Calculated properties

r2SCAN meta-GGA predicts that As1 Be1 Na1 (P6$_3$/mmc) (T/K = 300) has a median mean free path of heat carriers of 29 nm, a v$_{median}$ of heat-carrying phonons of 3.1 km s⁻¹ and a median heat-carrier lifetime of 9.2 ps.